Task: estimate the r2SCAN+rVV10 result for the MgTi<sub>3</sub>O<sub>6</sub>(11-20) surface (R-3) (5.2 Å film).
Answer: ionization potential 4.16 eV